monoclinic Tl$_2$MnUSe$_4$ [P2/m, #10] / r2SCAN+rVV10 / volume per atom 27.3 Å³ per atom
rhombohedral TlCu$_2$AsCl$_6$ [R$\bar{3}$, #148] / r2SCAN+rVV10 / volume per atom 25.7 Å³ per atom
K2TlRh3F12 [R-3m] / r2SCAN meta-GGA / volume per atom 15.9 Å³ per atom
orthorhombic Cu$_5$Ga$_3$ [Cmcm, #63] / r2SCAN meta-GGA / volume per atom 12.7 Å³ per atom
rhombohedral Cs$_4$CeAc$_3$Se$_8$ [R$\bar{3}$m, #166] / r2SCAN+rVV10 / volume per atom 37.4 Å³ per atom
cubic Sc$_2$CuAu [Fm$\bar{3}$m, #225] / r2SCAN meta-GGA / volume per atom 18.2 Å³ per atom
monoclinic K$_4$RuO$_5$ [C2, #5] / r2SCAN meta-GGA / volume per atom 17.9 Å³ per atom
cubic Ti$_3$GaN [Pm$\bar{3}$m, #221] / r2SCAN meta-GGA / volume per atom 13.7 Å³ per atom